Formula; Space group; System; Theory; Computed electronic band gap [eV]
Cs₄Au₂BiSb; Amm2; -; r²SCAN50; 3.5
CdSiS₃; R3̄; on the lattice of ZnSiS3; DD-RSH-CAM; 2.4